Calculated properties

monoclinic PbSc2Se4 (P2/m, no. 10) / the study of doping limits (r2SCAN, against HSE06's band edges) / E_F − E_V at the p-type doping limit 0.18 eV / depth of the n-type pinning level below the bottom of the conduction band 0.72 eV
monoclinic CuAgP4 (P2_1, no. 4) / the study of doping limits (r2SCAN, against HSE06's band edges) / E_F − E_V at the p-type doping limit -0.94 eV / depth of the n-type pinning level below the bottom of the conduction band 0.51 eV
Zn3Be2S5 (Cm) / the study of doping limits (r2SCAN, against HSE06's band edges) / E_F − E_V at the p-type doping limit -0.28 eV / depth of the n-type pinning level below the bottom of the conduction band 0.78 eV
monoclinic Cu9Sc5Se12 (Cm, no. 8) / the study of doping limits (r2SCAN+rVV10, against HSE06's band edges) / E_F − E_V at the p-type doping limit -0.32 eV / depth of the n-type pinning level below the bottom of the conduction band 1.10 eV